B1 TiC, Lu(Ti), 1 out of 16 by hybrid DFT (HSE06) (remark: doubtful: it includes the strain energy of another functional's geometry) → energy of substitution 2.90 eV
Ga₉Ir₂Y₃ [C2/m, monoclinic], neutral Y(Ir), 28-atom host supercell by DFT-PBEsol → DOS near EF (about ±0.4 eV) 0.342 states/eV per atom
Rh5Ni [P4/mmm], (110) surface, 7.5 Å film by HSE12 (remark: doubtful: it includes the strain energy of another functional's geometry) → E_surf 2.83 J m-2
MnHf₂O₃ [P6̄2c, hexagonal] by PET-OMat-S (machine-learned potential) → atomic volume 12.4 Å³/atom
Sb₂AsSe₂ [C2/m, monoclinic], two-dimensional structure, layer number N = 1 by PET-OMat-S (machine-learned potential) (remark: doubtful: it includes the strain energy of another functional's geometry) → formation enthalpy -0.11 eV/atom
Ti3TaW4 [Cmm2], (010) surface, 9.0 Å film by HISS → E_vac − EF 4.86 eV
In₁₀Li₂PrLa [I4/mmm, tetragonal] by DFT-PBEsol → DOS near EF (about ±0.4 eV) 0.759 states/eV per atom, spin polarization near EF 42.69 %, maximum local spin moment 2.031 μ_B, enthalpy of mixing ΔH_mix from the P4/mmm end members LaLiIn₅ and PrLiIn₅ -1.199 meV per atom
Ga₂NiCo₂IrMn₂ [P4̄m2, tetragonal], Pt(Ni), 1 out of 4 by DFT (r2SCAN) → DOS near EF (about ±0.4 eV) 0.430 states/eV per atom, spin polarization near EF 26.91 %, net magnetic moment of the simulation cell (spin only) 37.71 μ_B, maximum local spin moment 3.463 μ_B
InAuSr(100) surface [Pnma, orthorhombic], film thickness 11.5 Å by hybrid DFT (HSE06) → calculated VBM–CBM gap 0.00 eV
VRbN₂ [Fd3̄m, cubic], neutral Vac(V), relative to the pure elements, supercell of 32 atoms by hybrid DFT (HSE06) (remark: doubtful: it includes the strain energy of another functional's geometry) → ΔEf 12.54 eV
InGaS2 [P21/m], (010) surface, 9.2 Å film by HISS → calculated VBM–CBM gap 1.97 eV
LaRb₃Cl₆ [C2/m, monoclinic] by r²SCAN+D3(BJ)-ATM+SOC (remark: doubtful: it includes the strain energy of another functional's geometry) → formation enthalpy -2.50 eV/atom
Ga₇InSb₈ [Fmm2, orthorhombic], Al(Ga) (site 3 of 3), with 14.3% aluminum by TPSSh → calculated widest DOS gap near the Fermi level EF 0.698 eV, calculated energy gap between occupied and unoccupied states 0.698 eV
VLuO₃ perovskite(001) surface, film thickness 5.1 Å by DFT-PBEsol → DOS near EF (about ±0.2 eV) 0.559 states/eV per atom, spin polarization near EF 98.95 %, maximum local spin moment 1.450 μ_B
InAgSe₂ [R3̄m, rhombohedral] by DFT-PBEsol → DOS near EF (about ±0.4 eV) 0.350 states/eV per atom
Sn₂S₃Te [C2/m, monoclinic], two-dimensional structure, 2 monolayers by HSE03 → calculated VBM–CBM gap 1.09 eV